Simulation summary

When monoclinic ordered KIrTe0.5Se1.5 (Cm, #8) is calculated with PBEsol0 (remark: doubtful: it includes the strain energy of another functional's geometry), the alloy formation enthalpy from the R-3m parent compounds KIrTe2 and KIrSe2 is 18.19 meV atom⁻¹.